Computed values

r2SCAN run on monoclinic HfN₆Ti₅(10-1) surface (space group No. 12) finished: workfunction = 2.6 eV
r2SCAN run on cubic AgCd₃(110) surface (space group No. 221) finished: workfunction = 4.2 eV